Calculated properties

9R-barium metasilicate | r²SCAN | magnetic moment 0.00 μ_B/atom
Mo4Cr [I4/m] | r²SCAN | magnetic moment 0.00 μ_B/atom
NiRhGa [C2/m] | r²SCAN | magnetic moment 0.21 μ_B/atom
Mn2O(BO3) [P21/c] | HSE | magnetic moment 0.00 μ_B/atom
MgMn2Mo3O12 [P2/c] | r²SCAN+U | magnetic moment 0.00 μ_B/atom
Nd63Sc [Fm-3m] | r²SCAN (remark: 4f moments left out) | magnetic moment 0.00 μ_B/atom
Zr3Bi2Te [Cmcm] | r²SCAN+rVV10 | magnetic moment 0.00 μ_B/atom
TiIn [P4/mmm] | r²SCAN | magnetic moment 0.00 μ_B/atom
ZnAl3 [Pm-3m] | r²SCAN | magnetic moment 0.00 μ_B/atom
LiBaPb11 [C2/m] | r²SCAN+rVV10 | magnetic moment 0.00 μ_B/atom
LaNi3PdGa [P2/m] | r²SCAN | magnetic moment 0.00 μ_B/atom
BaMn3O6 [C2/m] | r²SCAN | magnetic moment 0.00 μ_B/atom
miassite (Rh17S15) | revTPSS | magnetic moment 0.00 μ_B/atom
LaCoN3 [C2/m] | r²SCAN | magnetic moment 0.00 μ_B/atom
ZnRuO4 [P2/c] | r²SCAN+U | magnetic moment 0.00 μ_B/atom
LaSc2Cu9 [R-3m] | r²SCAN | magnetic moment 0.00 μ_B/atom